Computed values

[r2SCAN] Rb2AcYTe4 in P2/m, monoclinic: mean distance d_avg of the 6 nearest atoms from the Te site = 3.468 Å